First-principles data

Task: estimate the r2SCAN result for orthorhombic Rb4HCl3 (space group Cmmm, No. 65) (under 4 GPa pressure) (remark: without LO-TO splitting).
Answer: ω_max(Γ) 625 cm⁻¹

Q: What does r2SCAN give for trigonal Na2LiRhH6 (space group P-3m1, No. 164) (ε_biax = -1.6% in the (0001) plane) (remark: without LO-TO splitting)?
A: The ω_max(Γ) is 1926 cm⁻¹.

Q: What does PET-OMat-S (machine-learned potential) give for monoclinic molybdenum diphosphide (space group C2/m, No. 12) ((001) biaxial strain, ε_∥ = +3%, ε_⊥ = 0) (remark: without LO-TO splitting)?
A: The ω_max(Γ) is 402 cm⁻¹.

Task: estimate the MACE-MPA-0 (machine-learned potential) result for MgSc2InN (space group P4/mmm) (remark: without LO-TO splitting).
Answer: ω_max(Γ) 301 cm⁻¹

Q: What does r2SCAN give for SrZrO3 (space group Pnma) (remark: without LO-TO splitting)?
A: The ω_max(Γ) is 788 cm⁻¹.

Task: estimate the PBEsol result for rhombohedral MgBiO3 (space group R3, No. 146) (remark: without LO-TO splitting).
Answer: ω_max(Γ) 578 cm⁻¹

Task: estimate the PBEsol result for monoclinic Ga4PSb3 (space group Cm, No. 8) (ε_biax = -0.8% in the (001) plane) (remark: without LO-TO splitting).
Answer: ω_max(Γ) 322 cm⁻¹

Q: What does rVV10 give for VClBr3 (space group Pmn21) (at 1 GPa) (remark: without LO-TO splitting)?
A: The ω_max(Γ) is 448 cm⁻¹.